Simulation summary

r²SCAN predicts that orthorhombic Pca21 HfO2 in which Y atoms clustered next to one another take 12.5% of the metal sites and 3.12% of the O atoms are removed to balance the charge (zero external stress, Hf28Y4O62 periodic cell, one domain, index 1 for the long axis and 3 for the polar axis, pointing along P relative to fluorite) (remark: not checked against measurements; functionals disagree widely) has a piezoelectric strain constant d33 of 3.0 pm/V and a clamped-film piezoelectric coefficient d33,f along c of 1.88 pm/V.